compound  space group  case  method  remark  ballistic conductance [G₀]  ballistic conductance per unit area [×10¹⁵ S/m²]  Sharvin conductance per unit area relative to the bulk value  conductivity ratio σ/σ_bulk assuming equal, constant relaxation times
trigonal Ni2Al3  P-3m1, #164  free-standing 1.08 nm diameter [2-1-10] nanowire, periodic Al16Ni11 cell of 27 atoms, current parallel to the wire, at 300 K  RPBE on rescaled r2SCAN geometries  not checked against measurements  6.18  0.509  0.883  0.493